Simulation summary

## Mg5TiSn2 (space group C222)
optB86b-vdW results
N(E) within ~0.2 eV of E_F: 0.622 states/eV per atom
DOS spin polarization near E_F: -5.23 %
maximum local spin moment: 0.616 μB

## Ti2FeSn3 (space group Cmmm)
r²SCAN results
remark: not the ground state; doubtful
N(E) within ~0.2 eV of E_F: 0.647 states/eV per atom
DOS spin polarization near E_F: 4.64 %
VRH shear modulus G: 43.43 GPa
polycrystalline Young's modulus (Hill): 111.1 GPa
maximum local spin moment: 2.765 μB
isotropic Poisson ratio (VRH): 0.279

## Ca2Pt2Cd (space group Immm)
AM05 results
N(E) within ~0.2 eV of E_F: 0.417 states/eV per atom

## SrCo2Sn2 (space group I4/mmm)
MS2 results
N(E) within ~0.2 eV of E_F: 0.382 states/eV per atom

## ZnPd2Cu (space group Fm-3m), -1.6% biaxial strain in the (110) plane
r²SCAN results
N(E) within ~0.2 eV of E_F: 0.160 states/eV per atom
average Fermi velocity: 10.24 10⁵ m/s
strain-induced change in total energy: 6.742 meV per atom
average in-plane stress (tensile positive): -5.199 GPa

## CSi3 (space group R3m)
rSCAN results
N(E) within ~0.2 eV of E_F: 0.155 states/eV per atom
average Fermi velocity: 6.618 10⁵ m/s

## Sr2PtAl (space group R3m), +1% uniaxial strain along [11-20]
BEEF-vdW results
N(E) within ~0.2 eV of E_F: 0.852 states/eV per atom
average Fermi velocity: 4.073 10⁵ m/s
strain-induced change in total energy: 0.341 meV per atom
uniaxial stress (tension positive): 0.267 GPa

## Cd2PtAg (space group Pmmm), on the lattice of Mg2PtAg
r²SCAN results
N(E) within ~0.2 eV of E_F: 0.290 states/eV per atom
average Fermi velocity: 10.19 10⁵ m/s

## Pb5Si3 (space group Amm2)
WC results
N(E) within ~0.2 eV of E_F: 0.448 states/eV per atom

## Cu3Si (tricopper silicide) (space group P4/mmm)
LDA results
N(E) within ~0.2 eV of E_F: 0.253 states/eV per atom
average Fermi velocity: 8.669 10⁵ m/s

## CoCuAl2 (space group Cmme), on the lattice of IrCuAl2
r²SCAN results
N(E) within ~0.2 eV of E_F: 0.117 states/eV per atom

## MnCoTe (space group F-43m), -3% uniaxial strain along [111]
LDA results
N(E) within ~0.2 eV of E_F: 0.452 states/eV per atom
average Fermi velocity: 4.235 10⁵ m/s
DOS spin polarization near E_F: 99.99 %
maximum local spin moment: 3.292 μB

## D019 Fe3Sn (space group P6_3/mmc), +1% uniaxial strain along [1-100]
r²SCAN results
N(E) within ~0.2 eV of E_F: 0.537 states/eV per atom
DOS spin polarization near E_F: -32.58 %
maximum local spin moment: 2.801 μB
lab value: unstrained Fe3Sn (D0_19, P63/mmc): ordered moment = 2.27 μB (for Fe, 77 K)

## HgZnPb2Bi4 (space group I-4), on the lattice of HgZnSn2Bi4
PBEsol results
N(E) within ~0.2 eV of E_F: 0.221 states/eV per atom

## Hf3Zn2In (space group P4/mmm), -0.5% uniaxial strain along [001]
optB88-vdW results
N(E) within ~0.2 eV of E_F: 0.791 states/eV per atom

## HfZrMoTe6 (space group P3m1)
r²SCAN results
N(E) within ~0.2 eV of E_F: 0.376 states/eV per atom

## CaLa2GeO (space group P4/mmm)
r2SCAN+rVV10 results
N(E) within ~0.2 eV of E_F: 0.805 states/eV per atom

## TiTaNbRh (space group F-43m)
r²SCAN results
N(E) within ~0.2 eV of E_F: 0.930 states/eV per atom
free-carrier plasma energy averaged over all directions: 4.564 eV
direction-averaged resistivity scaling figure of merit (ρ_0λ): 10.83 10⁻¹⁶ Ω m²

## Ta2Si (ditantalum silicide) (space group P-3m1), -3% biaxial strain in the (10-10) plane
rVV10 results
N(E) within ~0.2 eV of E_F: 0.414 states/eV per atom
average Fermi velocity: 4.958 10⁵ m/s
strain-induced change in total energy: 15.37 meV per atom
average in-plane stress (tensile positive): -4.972 GPa

## CaAl2SiSn (space group P3m1)
N12 results
N(E) within ~0.2 eV of E_F: 0.244 states/eV per atom

## TaPt (space group Cmcm)
r2SCAN+rVV10 results
N(E) within ~0.2 eV of E_F: 0.768 states/eV per atom
average Fermi velocity: 3.602 10⁵ m/s

## Co2N (dicobalt nitride) (space group Pnnm), +1.6% biaxial strain in the (001) plane
mBEEF results
N(E) within ~0.2 eV of E_F: 0.749 states/eV per atom
strain-induced change in total energy: 6.037 meV per atom
average in-plane stress (tensile positive): 6.691 GPa

## MnFe2ZnN (space group P4/mmm), +2% biaxial strain in the (110) plane
r²SCAN results
N(E) within ~0.2 eV of E_F: 0.447 states/eV per atom
DOS spin polarization near E_F: -66.61 %
maximum local spin moment: 3.297 μB
strain-induced change in total energy: 8.305 meV per atom
average in-plane stress (tensile positive): 5.572 GPa

## NiAg7 (space group Fm-3m)
LAK results
N(E) within ~0.2 eV of E_F: 0.301 states/eV per atom